DFT results

When the (001) surface of BaCuSi in P213 (6.5 Å film) is calculated with PBEsol, the average DOS within approximately ±0.2 eV of the Fermi level is 0.550 states/eV per atom.
When silicon substituting for titanium (SiTi) in tetragonal TiAu2 in I4/mmm, No. 139 (on 1 of 9 sublattice sites) is calculated with r2SCAN, the average DOS within approximately ±0.4 eV of the Fermi level is 0.511 states/eV per atom, the spin polarization near E_F is 37.29 %, the net spin magnetic moment per cell is 4.568 μB and the largest local spin magnetic moment μ_spin is 0.533 μB.
We ran DD-PBE0 on InAlAsSb in P-4m2 and found that its calculated widest band gap in the vicinity of the Fermi level is 0.615 eV and its calculated energy gap between occupied and unoccupied states is 0.615 eV.
We ran PBEsol on tetragonal Sc2BiO in P4/nmm, No. 129 and found that its formation energy per atom is -1.9 eV per atom.
We ran r2SCAN on magnesium substituting for copper (MgCu) in tetragonal CuAl2O4 in I41/amd, No. 141 (on 1 of 4 sublattice sites) and found that its spin polarization near E_F is -91.05 %, its net spin magnetic moment per cell is 3 μB and its largest local spin magnetic moment μ_spin is 0.721 μB.
We ran r2SCAN on orthorhombic BeHgS2 in Pmn21, No. 31 and found that its v_t (polycrystal) is 2.349 km/s and its Θ_D (elastic) is 290.9 K.
When selenium substituting for oxygen (SeO) (5-fold site) in cubic Mg6ZrO8 in Fm-3m, No. 225 (on 1 of 32 sublattice sites) is calculated with HSE06, the energy of substitution is 4.7 eV.
When sulfur substituting for tellurium (STe) in tetragonal CuInSiTe4 in I-4, No. 82 (on 1 of 20 sublattice sites) is calculated with r2SCAN+SOC (remark: doubtful: it includes the strain energy of another functional's geometry), the energy of substitution is -0.6 eV.
We ran r2SCAN on tetragonal FeCoPd2P2 in P-4m2, No. 115 and found that its V/N is 13 Å³/atom.
We ran BEEF-vdW on sodium substituting for strontium (NaSr) (site 2 of 2) in orthorhombic Sr4RuGaO8 in Cmmm, No. 65 (25% Na-doped) (remark: not the ground state) and found that its net spin magnetic moment per cell is 2 μB and its largest local spin magnetic moment μ_spin is 1.352 μB.
We ran r2SCAN on the hexagonal TmPtP (11-20) surface in P-6m2, No. 187 (4.1 Å slab) and found that its magnetization M is 0.5 Bohr magnetons per atom.
We ran HSE06+D3(BJ) on a neutral indium vacancy (VIn) (site 1 of 7) in trigonal ordered In0.875Ga0.125Te0.375Se0.625 in P3m1, No. 156 (48-site supercell) and found that its calculated energy gap between occupied and unoccupied states is 0.000 eV and its largest local spin magnetic moment μ_spin is 0.116 μB.
We ran PBEsol+U on a neutral oxygen vacancy (VO) (site 3 of 4) in monoclinic ordered Sr0.5Ca0.5UO4 in P2/m, No. 10 (24-site supercell) (remark: doubtful) and found that its calculated widest band gap in the vicinity of the Fermi level is 2.408 eV.
We ran HSE06 on neutral tin on the germanium site (SnGe) (site 3 of 3) in rhombohedral ordered Sn0.25Ge0.75S0.5Se0.5 in R3m, No. 160 (32-atom supercell, referenced to the pure elements) (remark: doubtful: it includes the strain energy of another functional's geometry) and found that its formation energy is -0.1 eV.
When monoclinic Ta2W3S10 in Cm, No. 8 is calculated with r2SCAN+D3(BJ), the average DOS within approximately ±0.4 eV of the Fermi level is 0.302 states/eV per atom.
We ran HSE06 on orthorhombic TaMn2B4 in Immm, No. 71 and found that its calculated band-gap energy is 0.0 eV.
When a slab model of the (10-10) surface of Ti6CuTe2 (thickness: approx. 12 Å, indexing: ordered cell, substitution: Zr for outermost Ti) is calculated with LDA, the magnetization M is 0.0 Bohr magnetons per atom.
When monoclinic ordered Hf0.5Zr0.5Ta0.75Nb0.25Sn in C2, No. 5 is calculated with optPBE-vdW, the average DOS within approximately ±0.4 eV of the Fermi level is 0.609 states/eV per atom.
We ran rVV10 on a nanosheet of monoclinic NbW4S5Se5 in Cm, No. 8 (2-layer stack) (remark: doubtful) and found that its electron work function is 5.6 eV.
When the cubic Li2MgIn (110) surface in Fm-3m, No. 225 (9.4 Å slab) is calculated with r2SCAN, the calculated band-gap energy is 0.0 eV.
We ran PET-OMat-S (machine-learned potential) on a neutral N vacancy in Sr4Au2N in I4/mmm (35-atom cell, from the pure elements) and found that its formation energy is 1.2 eV.
We ran rVV10 on the cubic TiRhCoSn (110) surface in F-43m, No. 216 (8.7 Å slab) (remark: not the ground state) and found that its average DOS within approximately ±0.2 eV of the Fermi level is 0.776 states/eV per atom, its spin polarization near E_F is 2.25 % and its largest local spin magnetic moment μ_spin is 0.772 μB.
When gallium substituting for niobium (GaNb) in fergusonite YNbO4 (on 1 of 4 sublattice sites) is calculated with TPSS (remark: doubtful: it includes the strain energy of another functional's geometry), the energy of substitution is 6.6 eV.
When hafnium substituting for strontium (HfSr) in cubic SrTiO3 (on 1 of 8 sublattice sites) is calculated with r2SCAN (remark: doubtful: the cell's symmetry or starting geometry may have kept it from a lower structure), the cell length a is 3.893 Å, the ⟨d⟩ from the doped site to its 12 NNs is 2.598 Å and the relative change in mean atomic volume is -1.038 %.